We ran DFT-r2SCAN on KNO3 phase IV [Pnma] and found that its K/G is 1.75, its longitudinal sound velocity is 4.07 km s⁻¹, its sound velocity vT (shear mode) is 2.32 km s⁻¹, its average sound speed v_avg is 2.57 km s⁻¹, its ΘD is 318 K and its κph,min is 0.83 W m⁻¹ K⁻¹.
We ran r²SCAN+U on MnO7Sc3 [P21] and found that its K/G is 1.93, its longitudinal sound velocity is 8.55 km s⁻¹, its sound velocity vT (shear mode) is 4.73 km s⁻¹, its average sound speed v_avg is 5.27 km s⁻¹, its ΘD is 714 K and its κph,min is 2.1 W m⁻¹ K⁻¹.
We ran r²SCAN+U on Cu6MnO8 [Fm-3m] and found that its K/G is 4.32, its longitudinal sound velocity is 6.23 km s⁻¹, its sound velocity vT (shear mode) is 2.62 km s⁻¹, its average sound speed v_avg is 2.96 km s⁻¹, its ΘD is 382 K and its κph,min is 1.2 W m⁻¹ K⁻¹.
We ran r²SCAN+rVV10 on BrO2RbS [Pmmn] and found that its K/G is 2.82, its longitudinal sound velocity is 2.67 km s⁻¹, its sound velocity vT (shear mode) is 1.31 km s⁻¹, its average sound speed v_avg is 1.47 km s⁻¹, its ΘD is 153 K and its κph,min is 0.36 W m⁻¹ K⁻¹.
When Ca3Ni8Zn [R3m] is calculated with DFT-r2SCAN (remark: metallic, and in good metals electrons carry most of the heat), the K/G is 2.47, the longitudinal sound velocity is 5.20 km s⁻¹, the sound velocity vT (shear mode) is 2.67 km s⁻¹, the average sound speed v_avg is 2.99 km s⁻¹, the ΘD is 367 K and the κph,min is 1.0 W m⁻¹ K⁻¹.
We ran DFT-r2SCAN on Y4Co2InGe4 [C2/m] (remark: metallic, and in good metals electrons carry most of the heat) and found that its K/G is 1.45, its longitudinal sound velocity is 5.15 km s⁻¹, its sound velocity vT (shear mode) is 3.09 km s⁻¹, its average sound speed v_avg is 3.42 km s⁻¹, its ΘD is 376 K and its κph,min is 0.86 W m⁻¹ K⁻¹.
We ran DFT-r2SCAN on Fe2RhPt6 [C2/m] (remark: metallic, and in good metals electrons carry most of the heat) and found that its K/G is 2.74, its longitudinal sound velocity is 4.54 km s⁻¹, its sound velocity vT (shear mode) is 2.25 km s⁻¹, its average sound speed v_avg is 2.52 km s⁻¹, its ΘD is 307 K and its κph,min is 0.84 W m⁻¹ K⁻¹.
We ran r²SCAN+rVV10 on CuGaHg2Te4 [I-42m] and found that its K/G is 2.68, its longitudinal sound velocity is 3.23 km s⁻¹, its sound velocity vT (shear mode) is 1.61 km s⁻¹, its average sound speed v_avg is 1.81 km s⁻¹, its ΘD is 172 K and its κph,min is 0.37 W m⁻¹ K⁻¹.